boron nitride (F$\bar{4}$3m), nitrogen antisite on the boron site, charge +1, spin 1/2, about C3v symmetry, nucleus: B with 4 N at 1.51 to 1.57 Å, 1.51 Å from the atom with the most spin, mean of 3 alike / DD-PBE0 on HSE06 geometries / isotropic ¹¹B hyperfine coupling constant: -16.4 MHz / b(¹¹B) (A∥ = a + 2b): 2.55 MHz / Voronoi spin population of the atom: -0.003 electrons